Simulation summary

| compound | symmetry | case | theory | density of states within about 0.4 eV of the Fermi level [states/eV per atom] |
|---|---|---|---|---|
| MgLaPtGe$_2$ | I$\bar{4}$m2, #119 | Au-for-Pt substitution, on 1 of 5 sublattice sites | HSE06 hybrid DFT | 0.182 |